First-principles data

Q: What does r²SCAN give for LaYPd₂ (space group No. 38)?
A: The plasma frequency ω_p is 4.19 eV, the v_F,rms is 5.11 ×10⁵ m/s, the ρ_0 × λ is 14.8 ×10⁻¹⁶ Ω m², the smallest principal plasma frequency is 3.39 eV, the maximum plasma frequency is 4.72 eV and the product of bulk resistivity and mean free path (ρ_0λ) along the optimal axis is 11.8 ×10⁻¹⁶ Ω m².

Q: What does r²SCAN give for Sc₅Bi₂As₂ (space group No. 64)?
A: The plasma frequency ω_p is 1.57 eV, the v_F,rms is 1.90 ×10⁵ m/s, the ρ_0 × λ is 40.4 ×10⁻¹⁶ Ω m², the smallest principal plasma frequency is 1.42 eV, the maximum plasma frequency is 1.67 eV and the product of bulk resistivity and mean free path (ρ_0λ) along the optimal axis is 37.3 ×10⁻¹⁶ Ω m².

Q: What does r²SCAN give for Ti₂Ni₃Rh₃ (space group No. 47)?
A: The plasma frequency ω_p is 3.96 eV, the v_F,rms is 4.11 ×10⁵ m/s, the ρ_0 × λ is 14.0 ×10⁻¹⁶ Ω m², the smallest principal plasma frequency is 3.25 eV, the maximum plasma frequency is 4.47 eV and the product of bulk resistivity and mean free path (ρ_0λ) along the optimal axis is 11.0 ×10⁻¹⁶ Ω m².

Q: What does r²SCAN give for Sc₃Rh₄Cu (space group No. 166)?
A: The plasma frequency ω_p is 4.06 eV, the v_F,rms is 4.80 ×10⁵ m/s, the ρ_0 × λ is 15.9 ×10⁻¹⁶ Ω m², the smallest principal plasma frequency is 3.88 eV, the maximum plasma frequency is 4.14 eV and the product of bulk resistivity and mean free path (ρ_0λ) along the optimal axis is 15.8 ×10⁻¹⁶ Ω m².